formula & system & method & remark & result \\
\hline
amorphous InGaZnO4 of low density (5.24 g/cm³) & In atom (with a share of the trapped electrons; neighbours O at 2.16, 2.25, 2.30 and 2.39 Å; nearest metal In at 3.04 Å; 5.12 Å from the defect) at an O vacancy holding one H (charge -1; as H on metal; the missing O was bonded to 1 In, 1 Ga and 1 Zn; nearest metals Ga at 1.8 Å, Zn at 2.1 Å, In at 2.3 Å, Zn at 2.9 Å and Zn at 3.2 Å) & r2SCAN & not checked against measurements; a learned potential made the glass; it may ionize in a larger cell; metals trap two of the electrons, and in HSE06 such forms are almost never as stable as charge +1; without the cell's charged background, about 0.2 eV higher per unit of positive charge; with the core hole its sign may differ & initial-state contribution to the In 1s binding energy shift from the average over In atoms in the defect-free film -0.02 eV; In 1s binding energy shift in the initial-state approximation, relative to the same atom without the defect -0.16 eV \\
hydrolysis of the Si–O bond in the SiO2 cluster model Si(OSiH3)(OH)2-OSiH3 by H2O in aqueous solution & extra explicit H2O: 3, medium: pure water, path: associative, not the lowest found & PBE0-D3(BJ)/SMD//B3LYP-D4 & this method missed its lab check & overall free-energy barrier ΔG‡ (25 °C, largest climb from the reactants or any earlier minimum) 87.9 kJ/mol \\
heavily boron-doped 3C-SiC (F-43m, doping concentration 1.5×10²¹ cm⁻³, 3.12% Si-site substitution) & periodic charge-neutral doping, pristine r2SCAN lattice constants, SOC not included & TASK on r2SCAN geometries & not checked against measurements & zone-folding-corrected Fermi velocity ratio vF(doped)/vF(undoped band) 1; Bloch character of the unfolded band at the Fermi energy 95 %; projection of the band onto B atoms at the Fermi surface 1.6 %; projected weight of the undoped band on the atom to be replaced, at the Fermi surface 0.8 % \\
reaction W(CO)(NH3)(g) + e⁻ → W(NH3)⁺(g) + CO(g) + 2e⁻ & - & B2GP-PLYP-D3(BJ)//ωB97X-D3(BJ) & not checked against measurements & thermochemical threshold at 0 K 7.64 eV \\